## a-InGaZnO4 (cooling rate 270 K/ps), Ga atom (bonded to 4 O; to 5 O without the defect; 2.38 Å from the defect) at an O vacancy holding two H (charge +2; as one H on metal and a hydroxyl; the missing O was bonded to 2 Ga and 1 Zn; nearest metals Ga at 1.8 Å, Zn at 1.9 Å, Ga at 2.4 Å, In at 2.8 Å and Zn at 3.6 Å)
r²SCAN results
remark: such values missed their lab check; a learned potential made the glass; includes a lasting rearrangement of the glass; the sign means little, as η is near 1
⁷¹Ga C_Q: 27.0 MHz
η_Q: 0.95